| Compound | System | Theory | Remark | Oxygen K-edge photoabsorption cross section at peak 1 of 2 [Mb] | Cross section at the 2nd of 2 maxima in the O K-edge NEXAFS [Mb] |
|---|---|---|---|---|---|
| non-crystalline In–Ga–Zn oxide with [In]:[Ga]:[Zn] = 4:2:3 | O atom (neighbours In at 2.16 Å (which has 5 O), In at 2.17 Å (6 O), In at 2.20 Å (6 O), In at 2.26 Å (6 O)), defect-free, quenched sample 2, 1 eV broadening, energy scale calibrated to ZnO's measured peak | LAK with a full core hole on r²SCAN geometries | not checked against measurements; a learned potential made the glass | 0.93 | 0.78 |
| low-density a-InGaZnO4 model with ρ = 5.53 g·cm⁻³ | O atom (neighbours Ga at 1.82 Å (which has 4 O), Ga at 1.86 Å (5 O), Zn at 2.07 Å (5 O)), defect-free, quenched sample 2, 1 eV broadening, energy scale calibrated to ZnO's measured peak | r²SCAN with a full core hole | not checked against measurements; a learned potential made the glass | 1.16 | 0.48 |